DFT results

Within rev-vdW-DF2, the band of the antisymmetric C-H stretch of CH3 bonded to C (2 modes per cell) at the reacting site after the step O-H* + Si(nPr)(OMe)3 → O-Si(nPr)(OMe)2* + MeOH on hydroxylated α-cristobalite SiO2(101) (single silanols, 4.9 OH/nm²) (1.6 nm² surface cell) (remark: the product may have lower forms) is found to have a mean length of the bonds involved in the stretch of 1.103 Å.